Simulation summary

According to DFT (r2SCAN), Rb₄MgCdSn₂ [No. 12] has an electron effective mass of 0.56 m_e.
At the DFT (r2SCAN) level, Na₂Mg₂NiH₆ [No. 62] shows an electron effective mass of 0.61 m_e.
At the r2SCAN+rVV10 level, Rb₄I₂BrCl [No. 10] shows an electron effective mass of 0.38 m_e.
According to r2SCAN+U+rVV10, KNa₂MnBr₆ [No. 1] has an electron effective mass of 9.90 m_e.